We ran r2SCAN+SOC on Ti$_2$Ge (No. 129) and found that its volume is 16.2 Å³/atom.

We ran TM on NaAuP$_2$ (No. 8) (remark: doubtful: the cell isn't fully relaxed) and found that its volume is 22.0 Å³/atom.

We ran GGA-PBEsol on MgSc2Au (P4/mmm) and found that its volume is 20.4 Å³/atom.

We ran optB88-vdW on GeCl$_3$ (No. 148) and found that its volume is 29.5 Å³/atom.

We ran PBEsol+D3(BJ) on Na$_2$CdCl$_4$ (No. 65) and found that its volume is 23.3 Å³/atom.

When In$_4$Sb$_3$Bi (No. 215) is calculated with GGA-PBEsol, the volume is 35.5 Å³/atom.

We ran GGA-PBEsol on LiMoOsAl (No. 216) (-2.4% biaxial strain in the (001) plane) and found that its volume is 13.3 Å³/atom.

When Ga3AlN2Sb2 (Pmm2) is calculated with GGA-PBEsol, the volume is 18.4 Å³/atom.